DFT results

slab model of the antipolar orthorhombic Pbca Hf$_{0.5}$Zr$_{0.5}$O$_{2}$ (001) surface (free-standing, 6 cation layers), indexed on a 10.0 × 5.2 × 5.1 Å cell, Hf and Zr in alternate planes, bare, doped with 1 Ge for Hf per 53 Å² cell, dopants in the middle layers | PBEsol on r²SCAN+rVV10 geometries (remark: not checked against measurements) | energy of solution of germanium from rutile GeO$_{2}$, forming monoclinic HfO$_{2}$: 0.939 eV per Ge | magnitude of the doping-induced change in the vacuum-level step: 0.10 eV